ZrSnSe3Te (P3m1, #156) / HISS / calculated band gap 0.0 eV
Hg6ZnS2Se5 (R3m) / mBEEF / calculated band gap 0.0 eV
AgAsN2 (I-42d, #122) / r2SCAN (remark: doubtful) / static permittivity 12
Ba2ZrPdO6 (Fm-3m) / LDA / energy of formation -2.8 eV/atom
Zr3RuZn2 (P4/mmm) / HSEsol (remark: without LO-TO splitting) / top optical phonon 240 cm-1
Ca2CdWO6 (R3, #146) / HSE06 / elastic constant C33 136.8 GPa / elastic constant C44 38.34 GPa / Poisson's ratio (Hill average) 0.324 / longitudinal speed of sound in a polycrystal 5.358 km/s / transverse speed of sound in a polycrystal 2.736 km/s / elastic Debye temperature 386.2 K
ScTiMo4 (F-43m) / vdW-DF / density of states within about 0.2 eV of the Fermi level 0.803 states/eV per atom
KNa2P (Fm-3m, #225) / LDA / energy of formation -0.3 eV/atom